Crystal, Space group, Functional, Remark, Conduction-band effective mass [mₑ]
Si2SeS3, No. 4, rVV10, doubtful, 0.72
CsKCd2P2, P-3m1, TM, -, 0.07